Calculated properties

formula  space group  system  method  remark  DOS within ~0.2 eV of E$_{F}$ [states/eV per atom]
PtAu3  I4/mmm  (100) surface, 10.3 Å film  DFT-PBEsol  doubtful  0.364